r2SCAN+rVV10 run on AlBN2 in Aem2 finished: orientationally averaged effective hole mass (harmonic average) = 0.989 m_e
r²SCAN run on orthorhombic Cd2SnO4 finished: Debye temperature from elastic constants = 377.7 K
rev-vdW-DF2 run on monoclinic Si5Ge6C in Pm finished: calculated band gap = 0.00 eV
r2SCAN-L run on Ti3Au2In in P4/mmm, at 4 GPa (remark: doubtful) finished: magnetic moment = 0.41 Bohr magnetons per atom